First-principles data

At the DFT-r2SCAN level, migration of the complex of substitutional Zn and a vacancy on Ru sites along the Σ3 (111) symmetric tilt grain boundary about [11̄0] in CsCl-structured RuAl (remark: not checked against measurements) shows a segregation energy from the same defect in bulk RuAl (negative if bound) of -1.06 eV.

According to HSE06+D3(BJ), S on O's site near the interface of amorphous HfO2 on monolayer MoS2 (1.4 Å into the amorphous HfO2 from interface 2, at a site bonded to 3 Hf) (remark: one site in one model; this method missed its lab check) has an isotropic S-33 hyperfine coupling of the atom with the most spin (charge state +5) of 77.1 MHz.

According to TASK, an N vacancy near the interface of SiO2 on Si3N4 (model 2) (at a depth of 6.3 Å in amorphous Si₃N₄ from interface 2, 3-fold coordinated by Si) (remark: one site in one model; the defect moves or rebonds away from this site; not converged with the cell's size; the same calculation in HSE06 missed its lab check) has an effective correlation energy U (charge -1) of 1.06 eV and an effective correlation energy U (charge -2) of 0.34 eV.

At the PBEsol ΔSCF on r2SCAN+rVV10 geometries level, a surface Zr atom (bonded to 6 O and H; 1.3 Å below the adsorbate-free surface's top heavy atom) beside intact adsorbed SiH2Cl2 on hydroxylated monoclinic ZrO₂(1̄11) surface (4.5 bridging OH/nm²) (areal coverage of 0.75 per square nanometer) (remark: its lab check passed, but had no case like this; at best metastable, as a reacted form is lower; a bond of the surface opens; less sure for a transition metal in a compound) shows a core-level Zr 3d5/2 binding-energy shift (relative to the substrate's own line) of 0.21 eV.

At the RPBE//rev-vdW-DF2 level, adsorbed CH₃C(C)NCCH₂ splitting into adsorbed CH₃CC and CH₂CN on the η2-CuAl(001) slab (Al/Cu-terminated, axes b < c < a) (remark: not checked against measurements) shows a reaction energy (each species adsorbed separately) of -0.38 eV.

At the PBEsol on HSE06 geometries level, the Ca_{Al}–Zr_{Al} center in wurtzite AlN (charge +1, spin 1/2, about C1 symmetry, nucleus: Zr with 4 N at 1.99 to 2.07 Å, part of the defect, 4.73 Å from the atom with the most spin) (remark: the isotropic part is numerically unsure by about 3 MHz; the isotropic part lacks core polarization) shows an isotropic ⁹¹Zr hyperfine coupling a of -0.06 MHz.

According to TASK, a near-interfacial O vacancy in the am-Al₂O₃/ZnO(112̄0) heterostructure (at a depth of 5.3 Å in amorphous Al₂O₃ from interface 2, 3-fold coordinated by Al) (remark: one site in one model; a nearby site is lower; a lower state of another sort isn't counted; not converged with the cell's size; a lower structure may be missing; the same calculation in HSE06 missed its lab check) has an effective correlation energy U (charge +1) of -2.25 eV.

At the RPBE level, diffusion of the pair of substitutional S and a vacancy on Si sites along the (103)[010] symmetric tilt grain boundary in C11b MoSi2 (remark: not checked against measurements) shows a migration barrier (along [010]) of 1.85 eV, a migration barrier (along [-301]) of 2.29 eV, a migration barrier in the easiest direction minus the bulk's of 0.80 eV and a migration barrier in the easiest direction minus the bulk's, plus the segregation energy of -0.46 eV.

According to rev-vdW-DF2 on r2SCAN+rVV10 geometries, one NO molecule in amorphous organosilicate dielectric (SiCOH) containing one -CH3 group per silicon atom (simulated as Si₂₂C₂₂O₃₃H₆₆) (lowest-energy site in one cell, centered 2.72 Å from the nearest atom of the pristine glass, shortest contact O–H 2.57 Å) (remark: not checked against measurements; the glass is a bond-switching model; the search can miss sites where the gas takes an electron or reacts) has a solution energy (from the free gas, negative if bound) of -0.25 eV.

According to r2SCAN molecular dynamics, the recoil ejection of AlCl from the surface of bare α-Al₂O₃(0001) treated so that O is replaced by 2 Cl (2.9 per nm²) (kick along the outward normal to the group fragment of 1 Al and 1 Cl as a whole with ligands that it shared with its neighbours, which has 3 Al-O and 1 Cl-Al bonds to the surface and whose Al lies 2.31 Å below the highest atom, 1.37 nm² cell at 0 K, one trajectory after a recoil of 22.56 eV) has a magnetic moment within the fragment of 1 Al and 1 Cl's atomic spheres (at 6.5 fs) of 0.00 μB, a magnetic moment within the fragment of 1 Al and 1 Cl's atomic spheres (at 13.23 fs) of 0.00 μB, a magnetic moment within the fragment of 1 Al and 1 Cl's atomic spheres (at 20.39 fs) of 0.00 μB, a magnetic moment within the fragment of 1 Al and 1 Cl's atomic spheres (at 29.53 fs) of 0.36 μB, a magnetic moment within the fragment of 1 Al and 1 Cl's atomic spheres (at 39.61 fs) of 0.56 μB and a magnetic moment within the fragment of 1 Al and 1 Cl's atomic spheres (at 50.59 fs) of 0.51 μB.

According to r2SCAN on HSE06 geometries, Cr_{Sn} in cassiterite (SnO₂) (charge +1, spin 1/2, about D2h symmetry, nucleus: Sn with 6 O at 2.06 to 2.09 Å, 5.87 Å from the atom with the most spin, mean of 4 alike) (remark: the ground state is unsure) has a net spin on the atom (in its Voronoi cell) of 0.000 electrons.

At the r2SCAN+rVV10 level, the removal of one surface atom as Rh(g) on initially bare Rh(100), after adsorbing 3.5 S per nm² (1.15 nm² cell) (remark: not checked against measurements; an upper bound; its electronic state is in doubt) shows a removal energy (at the easiest site found, with any ligands taken from the surface) of 6.79 eV.

At the harmonic transition-state theory on rev-vdW-DF2 level, the splitting of surface-bound HCHO into surface-bound HCO and one hydrogen adatom on ruthenium (0001) precovered with methylcyclopentadienyl at an areal density of 1.9 nm⁻² (surface cell area 1.59 nm²) (remark: this method missed its lab check on clean surfaces' barriers; an adsorbed state may be short-lived) shows a log10 of the backward rate constant in s⁻¹ (300 °C, per site at unit coverages) of 6.9.

According to RPBE, an isolated Bi atom on pristine Pnma-NiSi(010) (b < a, c) (remark: the same calculation in r2SCAN+rVV10 missed its lab check on barriers; probably depends on the cell's size; the thin slab distorts; the surface is metastable, as it has a lower form) has a hopping diffusion barrier in the easiest direction of 0.416 eV.

At the DFT-r2SCAN level, Al on Os's site at the I2 stacking fault on (0001) in Os [P6₃/mmc] (remark: not checked against measurements; the reference site may not be converged) shows a segregation energy (on the site nearest the fault plane, negative if bound) of -0.514 eV.

At the DFT-PBEsol level, randomly placed Sb atoms on Al sites in Al3 Sc1 [Pm3̄m] (12.0 defects per 100 lattice sites, i.e. 16% of the Al sublattice) shows a typical distance from Sb to the nearest Sb of 3.20 Å, a typical distance from Sb to the nearest Sc of 2.90 Å, a typical distance from Sb to the nearest Al of 2.91 Å, a typical distance from Sc to the nearest Sc of 4.11 Å, a typical distance from Sc to the nearest Al of 2.88 Å and a typical distance from Al to the nearest Al of 2.82 Å.

According to LAK on r2SCAN geometries, an O atom (bonded to 3 In and 1 Zn; 2.74 Å from the defect) at an O vacancy with one H 2.6 Å away (charge +1; as H on metal; the missing O was bonded to 1 In and 3 Zn; the metals nearest to the vacant site are Zn at 2.4 Å, Zn at 2.6 Å, Zn at 2.7 Å, In at 2.9 Å and Zn at 3.1 Å) in a-InZnO (In:Zn = 1:5) (remark: such values missed their lab check; a learned potential made the glass; includes a lasting rearrangement of the glass) has a quadrupole coupling C_Q of ¹⁷O of -2.22 MHz.

According to DFT-r2SCAN, Zr (hcp) bicrystal with a (101̄6) symmetric tilt boundary, rotation axis [12̄10] (remark: not checked against measurements) has a work of cleaving the perfect crystal on the boundary's planes of 3.68 J/m².

According to rev-vdW-DF2 on r2SCAN+rVV10 geometries, the reaction Si-O + HCl → Si-Cl + H-O of one molecule with one Si-O bond in vitreous HfSiO₄ (at one 1.57 Å bond of the attacked SiO4 unit, selected for low transition-state energy, the leaving O bridging 1 Si and 1 Hf at an angle of 163°) (remark: the same calculation in r2SCAN+rVV10 missed its lab check on reaction energies; a learned potential made the glass; other bonds change too; the search is unsure in glasses with a metal; the molecule splits at another bond first; the attacked bond doesn't fully break) has a reaction energy (from the free gas and the empty glass, negative if favourable) of 0.59 eV.

According to DFT-r2SCAN, an O atom (bonded to 2 Ga and 2 Zn; 3.02 Å from the defect) at an O vacancy (charge +2; the missing O was bonded to 2 Ga and 1 Zn; nearest metals Ga at 2.0 Å, Ga at 2.3 Å, Zn at 2.5 Å, Ga at 3.1 Å and Ga at 3.4 Å) in a-GaZnO (Ga:Zn = 2:1) (remark: not checked against measurements; a learned potential made the glass; includes a lasting rearrangement of the glass; without the cell's charged background, about 0.2 eV higher per unit of positive charge; with the core hole its sign may differ) has an initial-state O 1s binding-energy shift (relative to its element's mean in the defect-free film) of 0.29 eV and an initial-state O 1s binding-energy shift (relative to the same atom without the defect) of 0.37 eV.

According to DFT-PBEsol, Ni3Sn4 [C2/m] (Ni3Sn4-type structure, axes b < c < a, β = 105°, in shear on (001) along [010], other stresses relaxed) has a true shear stress (at 18.4% shear strain) of 9.32 GPa, a true shear stress (at 18.8% shear strain) of 4.85 GPa, a true shear stress (at 19.2% shear strain) of 3.86 GPa and a true shear stress (at 21% shear strain) of 2.42 GPa.

According to ωB97M-V//ωB97X-D3(BJ), the gas-phase dissociative ionization e⁻ + Hf(NiPr2)(OMe)3 → Hf(OMe)3⁺ + NiPr2 + 2 e⁻ (remark: not checked against measurements) has a thermochemical threshold energy at 0 K of 9.96 eV.

At the HSE06-D3(BJ) on r2SCAN+rVV10 geometries level, a 5-layer stack of InSe in AbbA CaaC BccB CaaC AbbA stacking (atomic planes listed from the bottom, A/B/C for anions and a/b/c for cations) (remark: not checked against measurements) shows an electrostatic potential step (vacuum above minus below) of 0.0 mV and an out-of-plane 2D polarization (positive upward) of 0.000 pC/m.

At the HSE06 on r2SCAN geometries level, α-Ga2O3 (R-3c) with Sn on 3.12% of the Ga sites (1.3×10²¹ cm⁻³) (periodic array of neutral dopants, at the undoped r2SCAN lattice, no spin-orbit coupling) (remark: not checked against measurements) shows a band velocity relative to the undoped band's (corrected for the array's band folding, at the Fermi surface) of 1.01, a spectral weight kept by the unfolded band (at the Fermi surface) of 92 %, a share of the band on Sn (at the Fermi surface) of 7.4 % and a share of the band on the replaced atom before doping (at the Fermi surface) of 1.6 %.

According to DFT-r2SCAN, an In atom (bonded to 6 O at 2.12 to 2.29 Å) in a-InGaO (In:Ga = 3:1) (non-defective cell, melt-quench realization 6) (remark: such values missed their lab check, which had only other elements; a learned potential made the glass) has a quadrupole coupling C_Q of ¹¹⁵In of -166 MHz and a field-gradient asymmetry η of 0.35.

At the r2SCAN+rVV10 level, the ligand transfer F* + B(NMe2)3 → NMe2* + BF(NMe2)2, which hands NMe2 to a top Li atom (originally bonded to 5 F) on LiF(100) surface (1.18 nm² surface cell) (remark: not checked against measurements; a surface atom is also pulled from its site) shows a reaction energy (from the separated reactants to the adsorbed products, before desorption) of 2.30 eV.

At the one-shot HSE06 on r2SCAN+rVV10 orbitals and geometries level, a polar o-phase (Pca21) Hf₀.₅Zr₀.₅O₂ (101) film with 8 layers of metal ions and vacuum on both sides (P ∥ c, alt. Hf/Zr planes, Cl⁻ ads. on (+) face, H⁺ ads. on (−) face, 1 each per 37 Å²) (remark: not checked against measurements; the bare film is only metastable) shows an energy change from the bare film (per pair of charges put on the faces, taking up HCl, negative if favorable) of -3.297 eV.

At the DFT-HSE06 level, the C_{O}–S_{O} center in monoclinic HfO₂ [P2₁/c] (charge +1, spin 1/2, on the O site with 3 Hf at a mean 2.08 Å and the O site with 3 Hf at a mean 2.08 Å, about C1 symmetry, nucleus: O with 3 Hf at 2.04 to 2.27 Å, 2.71 Å from the atom with the most spin) shows a net p spin on the atom (in its PAW sphere) of 0.024 electrons.

At the RPBE on r2SCAN geometries level, Pd on Ti's site in amorphous Ti42Si8N50 (mean over sites) (remark: not checked against measurements; a learned potential made the glass; other atoms move most in some hops; some hops differ from the host atom's; only 2 sites gave a value; sites were chosen for an easy hop of the host's atom) shows an activation energy of the vacancy hop relative to Ti's own (barrier difference less binding) of 0.03 eV.

At the DFT-r2SCAN level, a free-standing 1.88 nm thick (001) film of Ir1 Si1 [Pnma] (24 atomic layers, Si termination top and bottom, bulk-truncated d_12(Si–Ir) = 0.89 Å) (remark: this method missed its lab check on elements' work functions) shows a work function of 4.86 eV.

According to r2SCAN+rVV10, the reaction Si-C + HCl → Si-Cl + H-C of one molecule with one Si-C bond in amorphous SiOCN containing 11 atomic percent hydrogen (modeled as Si₄₀O₄₀N₁₈C₁₀H₁₄) (at one 1.98 Å bond picked for a low product, with the attacked Si bonded to 2 O, 1 N and 1 C, and the leaving C to 2 H and 2 Si at angles of 97°, 109° and 140° to the bond, in the product) (remark: the glass is a bond-switching model) has a Bader charge of the attacked Si of 3.16 e, a Bader charge of the leaving C of -0.81 e, a Bader charge of the molecule's Cl of -0.76 e and a Bader charge of the transferred H of 0.02 e.

According to r2SCAN+rVV10, Nb on As's site in monoclinic As2Se3 [P21/c] (on the 4e site with 3 Se neighbours at a mean 2.43 Å) (remark: the spin is unsure) has a local moment on the Nb atom (charge 0, in its PAW sphere) of 1.23 μB and a local moment on the Nb atom (charge -1, in its PAW sphere) of 0.18 μB.